formula & case & functional & remark & piezoelectric coefficient e$_{31}$ [C/m²] & piezoelectric coefficient e$_{32}$ [C/m²] & piezoelectric coefficient e$_{15}$ [C/m²] & piezoelectric coefficient e$_{24}$ [C/m²] \\
\hline
HfO$_2$:(Ga,V) in the polar Pca2₁ phase, on 9.38% and 9.38% of cation sites respectively & mechanically free, single Hf$_{26}$Ga$_3$V$_3$O$_{64}$ SQS, monodomain, long axis as 1, polarization as 3, sign of P taken from the fluorite reference & DFT (r2SCAN) & not checked against measurements & -6.97 & -2.81 & -2.05 & 0.31 \\